DFT results

| Crystal | Symmetry | Case | Theory | Remark | Result |
|---|---|---|---|---|---|
| AlIn2F6 | C2/m | - | r²SCAN | doubtful: the result may have an error that comes from the set-up or the analysis | power reflection coefficient at 589 nm 10.46 %; real part of the complex refractive index at 589 nm 0.523; absorption index k at 589 nm 0.129 |
| Zn17Y2 | R-3m | (0001) biaxial strain, ε = -1.2% | BEEF-vdW | - | power reflection coefficient at 589 nm 69.55 %; real part of the complex refractive index at 589 nm 3.872; absorption index k at 589 nm 5.209; real part of the complex refractive index at 193 nm 0.349; absorption index k at 193 nm 2.032 |